Computed values

* ScInAl2N4 [Imma], Imma order with 62% unlike pairs: DFT (PBEsol) ΔEf -1.01 eV/atom
* trigonal ZrSi₃C₄ [P3m1]: DFT (PBEsol) ΔEf -0.08 eV/atom
* AlB5As6 [Amm2]: DFT (LDA) ΔEf 0.50 eV/atom
* orthorhombic ordered SrHf₀.₅Zr₀.₅O₃ [Amm2]: DFT (PBEsol) ΔEf -3.42 eV/atom
* tetragonal GeSb₂Se₂Te₂ [I4̄m2]: PET-MAD-S 1.6 (machine-learned potential) ΔEf -0.03 eV/atom
* Mn3FePt12 [P4/mmm]: DFT (LDA) ΔEf -0.20 eV/atom
* monoclinic PtCoFe₂B₄ [Pm]: DFT (PBEsol) ΔEf -0.31 eV/atom
* rocksalt titanium nitride [Fm3̄m]: DFT (LDA) ΔEf -2.18 eV/atom [expt.: formation enthalpy -338 kJ/mol, or -1.75 eV/atom (rock-salt (B1), 293 K)]
* cubic strontium hafnate: vdW-DF-C09 ΔEf -3.67 eV/atom [expt.: SrHfO3 (monoclinic): formation enthalpy -1827 kJ/mol]
* NiZnNI [R3m]: SevenNet-0 (machine-learned potential) ΔEf 0.31 eV/atom
* orthorhombic CoV₂InH₆ [Amm2]: r2SCAN+rVV10 (remark: doubtful: it includes the strain energy of another functional's geometry) ΔEf 0.11 eV/atom
* tetragonal CuIrLa₂Sb₄ [P4̄m2]: DFT (PBE) (remark: doubtful: it includes the strain energy of another functional's geometry) ΔEf -0.66 eV/atom
* tetragonal VRuBi₂O₆ [P4/mmm]: optB88-vdW (remark: doubtful: it includes the strain energy of another functional's geometry) ΔEf -1.56 eV/atom
* orthorhombic WScSiGe [Pmc2₁]: DFT (PBE) (remark: doubtful: it includes the strain energy of another functional's geometry) ΔEf -0.20 eV/atom
* WReSe4 [P-6m2]: rev-vdW-DF2 ΔEf -0.31 eV/atom
* rhombohedral Zr₄SiO₁₀ [R3̄m]: DFT (PBEsol) ΔEf -3.10 eV/atom